## non-crystalline Ga-Zn oxide of metal composition Ga:Zn = 5:1, Ga atom (neighbours O at 1.82, 1.87, 1.94, 1.95 and 2.05 Å; nearest metal Ga at 2.85 Å; 3.02 Å from the defect) at an O vacancy (charge +2; the missing O was bonded to 3 Ga; nearest metals Ga at 2.6 Å, Ga at 2.7 Å, Ga at 2.8 Å, Ga at 3.0 Å and Ga at 3.4 Å)
LAK ΔSCF on r2SCAN geometries results
remark: not checked against measurements; a learned potential made the glass; without the cell's charged background, about 0.2 eV higher per unit of positive charge
core-level Ga 2p binding-energy shift (relative to its element's mean in the defect-free film): -0.17 eV

## amorphous Ga2O3, Ga atom (with a share of the trapped electrons; neighbours O at 1.82, 1.92 and 1.95 Å; nearest metal Ga at 2.33 Å; 3.89 Å from the defect) at interstitial H (charge -1; as a hydroxyl; nearest metals Ga at 2.5 Å, Ga at 2.5 Å, Ga at 2.8 Å, Ga at 2.9 Å and Ga at 3.1 Å)
HSE06 ΔSCF on r2SCAN geometries results
remark: not checked against measurements; a learned potential made the glass; metals trap two of the electrons; without the cell's charged background, about 0.2 eV higher per unit of positive charge
core-level Ga 2p binding-energy shift (relative to its element's mean in the defect-free film): -0.65 eV